SnSiS2Te2 in P2_1, No. 4 was studied in r2SCAN+D3(BJ), where its onset energy of strong light absorption (abs. coeff. 10/μm) equals 1.992 eV, its reflectivity at 589 nm equals 28.20 %, its optical constant n at 589 nm equals 3.140, its extinction coefficient κ (λ = 589 nm) equals 0.594, its optical constant n at 193 nm equals 2.004 and its extinction coefficient κ (λ = 193 nm) equals 1.929.
V_Te^{×} in TeO3 in P6_322, No. 182 (48-atom supercell) was studied in LDA, where its net magnetic moment of the simulation cell (spin only) equals 6 μB and its highest spin moment of any atom equals 0.690 μB.
CsNa2TaSe3S in Cm, No. 8 was studied in HSE06, where its calculated bandgap equals 2.97 eV.
Within LDA, the (001) facet of gamma-MnO2 in C2/m, No. 12 (15.0 Å thick film) (remark: not the ground state; doubtful: it includes the strain energy of another functional's geometry) is found to have a surface energy per unit area of 1.02 J/m².
The (10-10) facet of Rh2Pt7 in P-31m, No. 162 (16.5 Å thick film) was studied in v2-sregTM, where its near-Fermi-level density of states (DOS, window half-width ≈ 0.2 eV) equals 1.867 states/eV per atom.
Within WC, Hf2Mo3Si4 in P2_1/c, No. 14 is found to have a near-Fermi-level density of states (DOS, window half-width ≈ 0.4 eV) of 0.548 states/eV per atom.
A neutral O vacancy (5-fold site) in Fr2TlTaO4 in Imm2 (32-atom cell) was studied in r2SCAN0, where its calculated electronic gap between occupied and empty levels equals 3.028 eV.
Within r2SCAN, the (10-11) facet of ScVO3 in R-3, No. 148 (8.5 Å thick film) is found to have a highest spin moment of any atom of 1.634 μB.
A freestanding sheet of ZrNb2Te6 in C2/m, No. 12 (2-layer stack) was studied in HLE17, where its WF equals 5.96 eV.
The (100) facet of Co3Pt3Ni2 in Immm, No. 71 (9.1 Å thick film) was studied in PBEsol, where its near-Fermi-level density of states (DOS, window half-width ≈ 0.2 eV) equals 1.318 states/eV per atom, its near-E_F spin polarization equals -69.84 % and its highest spin moment of any atom equals 1.998 μB.
Sc3Rh4Zn in R-3m, No. 166 was studied in r2SCAN (remark: doubtful: the k-mesh, or the interpolation on it, may be too coarse), where its near-Fermi-level density of states (DOS, window half-width ≈ 0.4 eV) equals 0.305 states/eV per atom.
Within r2SCAN, the (100) facet of Ti2IrGe2 in P4/mnc, No. 128 (6.4 Å thick film) is found to have a surface energy per unit area of 1.54 J/m².
Within r2SCAN, MgSc3Au2 in P4/mmm, No. 123 is found to have a ΔH_f of -0.61 eV per atom.
The (110) facet of BaSrTe2 in P4/mmm, No. 123 (6.8 Å thick film) was studied in LDA (remark: doubtful: it includes the strain energy of another functional's geometry), where its surface energy per unit area equals 0.36 J/m².
Within PBEsol+DMFT, NbMoS3Se in P1, No. 1 is found to have a largest screened d-shell local moment in the paramagnetic phase of 0.145 μB, an instantaneous d-shell moment (maximum over sites) of 1.753 μB and a quasiparticle mass enhancement of 1.111.
Within vdW-DF2, a freestanding sheet of Nb2AgF12 in P-1, No. 2 (1-layer) (remark: doubtful: it includes the strain energy of another functional's geometry) is found to have a ΔH_f of -2.89 eV per atom.
LaCmCl6 in P-6, No. 174 was studied in LDA (VWN), where its magnetization M equals 0.88 μB/atom.
Hf_Cd in CdAs2 in I4_122, No. 98 (1-in-8 replacement) was studied in LDA (remark: doubtful), where its net magnetic moment of the simulation cell (spin only) equals 0.112 μB and its highest spin moment of any atom equals 0.036 μB.
Within PBEsol, Na5LiAs2 in C2/m is found to have an average volume per atom of 23.6 Å³ per atom.
Within PBEsol, RhPdCuIn in F-43m, No. 216 is found to have a near-Fermi-level density of states (DOS, window half-width ≈ 0.4 eV) of 0.351 states/eV per atom.
Within HSE06, Cr_Nb in Nb2GaC MAX phase in P6_3/mmc, No. 194 (1-in-16 replacement) is found to have a near-Fermi-level density of states (DOS, window half-width ≈ 0.4 eV) of 0.321 states/eV per atom.
Bi substituting for Mn in Yb2MnSe4 in I41/amd (1 in 4) was studied in MS-B86bl (remark: 4f moments left out), where its near-Fermi-level density of states (DOS, window half-width ≈ 0.4 eV) equals 0.221 states/eV per atom, its near-E_F spin polarization equals -33.10 %, its net magnetic moment of the simulation cell (spin only) equals 14.65 μB and its highest spin moment of any atom equals 4.326 μB.
Within LDA, V_Sb^{×} in Ga2Al2P3Sb in P3m1, No. 156 (32-atom supercell) is found to have a calculated electronic gap between occupied and empty levels of 0.000 eV.
Within HSE06, the (010) facet of Hf2CuGe2 in C2/m, No. 12 (5.7 Å thick film) is found to have a near-Fermi-level density of states (DOS, window half-width ≈ 0.2 eV) of 0.602 states/eV per atom.
V_Br^{×} in CsSrBr3 in R-3, No. 148 (30-atom supercell) was studied in HSE06, where its calculated largest spacing between adjacent energy levels near the Fermi level equals 4.088 eV, its calculated electronic gap between occupied and empty levels equals 0.623 eV, its net magnetic moment of the simulation cell (spin only) equals 1 μB and its highest spin moment of any atom equals 0.039 μB.
Within LDA, a sheet of W2MoS4Te2 in Cm (1 layer) (remark: doubtful: it includes the strain energy of another functional's geometry) is found to have a ΔH_f of -0.67 eV per atom.
Within r2SCAN, Sr3CaAu6Ag2 in F222, No. 22 is found to have a ΔH_f of -0.67 eV per atom.
The (001) facet of PtSbAs in P2_13, No. 198 (6.2 Å thick film) was studied in rMS-RPBEl, where its calculated min. direct gap equals 0.388 eV.
The (10-10) facet of Ti2Ni3Cu3 in R32, No. 155 (7.8 Å thick film) was studied in LDA, where its near-Fermi-level density of states (DOS, window half-width ≈ 0.2 eV) equals 0.700 states/eV per atom.
Within r2SCAN+SOC, PdAuSb2 in P-3m1 is found to have an average volume per atom of 22.1 Å³ per atom.
Mg2Ge in P31m, No. 157 was studied in LDA, where its near-Fermi-level density of states (DOS, window half-width ≈ 0.4 eV) equals 0.241 states/eV per atom.
The (010) facet of Ti2Te3 in C2/m, No. 12 (5.6 Å thick film) was studied in r2SCAN, where its WF equals 4.43 eV.